Simulation summary

Q: What does DFT (r2SCAN) give for Li2WAl (space group No. 129)?
A: The B0 is 37 GPa.

Q: What does hybrid DFT (HSE06) give for BaBiO(BO3) (space group No. 12)?
A: The calculated minimum direct band gap is 3.90 eV.

Task: estimate the DFT (r2SCAN) result for CdTi(BO3)2 (space group R-3).
Answer: ρ_calc 4.57 g/cm^3 and E_coh per atom 6.10 eV atom⁻¹

Q: What does DFT (r2SCAN) give for WNiP (space group No. 129)?
A: The volume per atom is 12.3 Å3/atom.